DFT results

compound, case, functional, greatest force pulling the O back [eV/Å], rise of the O at the greatest force [Å], angle of its flight from the normal (as the O comes clear) [degrees], kinetic energy of its lateral motion (as the O comes clear) [eV], kinetic energy of the slab (as the O comes clear) [eV], largest displacement in the slab (as the O comes clear) [Å]
"W(110) with 0.5 ML O in threefold hollows, (2×1)", "recoil ejection of O from the surface, kick 50° from the outward normal at a random open azimuth to the O atom, which has 3 O-W bonds to the surface and is outermost, 1.13 nm² cell at 0 K, one trajectory after a recoil of 9.075 eV", r²SCAN molecular dynamics, 4.02, 0.51, 32, 0.22, 0.48, 0.30